First-principles data

Compound; Space group; System; Functional; Remark; Result
Mo-Pt-Ag compound Mo4Pt3Ag; Cmm2, no. 35; neutral Mo_Ag, 32-atom cell; DFT (r2SCAN); -; "mean outward shift of the defect site's first shell of neighbours -0.033 Å; largest shift of a host atom 0.078 Å"
Mg5Zn; P4/mmm; neutral Mg vacancy (site 2 of 3), 54-atom cell; DFT (r2SCAN); -; "mean outward shift of the defect site's first shell of neighbours -0.090 Å; largest shift of a host atom 0.327 Å"
Mg14MnGa; P-6m2; neutral Mn-on-Mg antisite (next to 12 Mg), 48-atom cell, from the pure elements; r2SCAN+rVV10; doubtful: it includes the strain energy of another functional's geometry; formation energy 0.18 eV
B11 TiAu; -; Re_Ti, 1 in 16; hybrid DFT (HSE06); -; density of states within about 0.4 eV of the Fermi level 0.384 states/eV per atom
TaSiGe; P3112, no. 151; -; mBEEF; -; volume 14.8 Å³ per atom
Sc-Ni-Cu compound ScNi2Cu4; I4/mmm, no. 139; (101) facet, 3.7 Å film; DFT (LDA); -; calculated band gap 0.00 eV
Sb2S3; P21/m, no. 11; nanosheet, 3 layers; r2SCAN+D3(BJ); -; electron affinity 3.97 eV
Mn2Fe2Pd5PtNi6; Fmmm, no. 69; -; DFT (PBEsol); -; "density of states within about 0.4 eV of the Fermi level 0.773 states/eV per atom; spin polarisation near the Fermi level -25.66 %; largest spin moment on one atom 3.579 μB; energy of mixing from MnFePt3Ni3 and MnFePd3Ni3 in the Pmmm structure 1.209 meV/atom"